Calculated properties

At the r2SCAN on HSE06 geometries level, a complex of Mo on the In site and an interstitial F atom (Mo_{In}–F_{i}) in cubic indium oxide (charge +1, spin 1/2, on the In site with 6 O at a mean 2.19 Å, about C1 symmetry, nucleus: Mo with 6 O at 1.85 to 2.18 Å and 1 F at 2.07 Å, part of the defect and with the most spin) (remark: transition-metal guests' couplings missed their lab check; the orbital term is left out, and may be large) shows an A_iso(⁹⁵Mo) of 90.5 MHz and an anisotropic ⁹⁵Mo hyperfine constant b (A∥ = a + 2b) of 31.8 MHz. According to HSE06 on r2SCAN+rVV10 geometries, charge-compensated Sr-doped tetragonal ZrO2 (P42/nmc) with Sr on 6.25% of cation sites and vacancies on 3.12% of O sites (ε_xx = ε_yy = -2% referred to the polar phase's (001) plane, this phase's own lowest-energy orientation, one SQS realization, Zr30Sr2O62) (remark: the same calculation in r2SCAN+rVV10 missed its lab check) has a total energy relative to the ferroelectric orthorhombic (Pca2_1) film of -11.7 meV per formula unit.